{"compound": "CHCHC* → CHC* + CH* on Mo(321)", "method": "RPBE//rev-vdW-DF2", "activation barrier from the adsorbed reactant [eV]": 1.14}
{"compound": "reaction Hhfac* → hfac* + H* on Ru(0001)", "system": "Hhfac: hexafluoroacetylacetone (enol), hfac: hexafluoroacetylacetonate", "method": "rev-vdW-DF2", "remark": "this method missed its lab check", "activation barrier from the adsorbed reactant [eV]": 0.73, "energy of the transition state relative to the gas-phase reactant [eV]": -1.54}
{"compound": "the reaction CH3CH2I* → CH3CHI* + H* on Rh(111)", "method": "optB88-vdW//rev-vdW-DF2", "remark": "the same calculation in rev-vdW-DF2 missed its lab check; only an estimate, as no saddle converged; further bonds break past the saddle; the top lies below the separated reactants or products", "activation barrier from the adsorbed reactant [eV]": 0.44, "energy of the transition state relative to the gas-phase reactant [eV]": -0.88}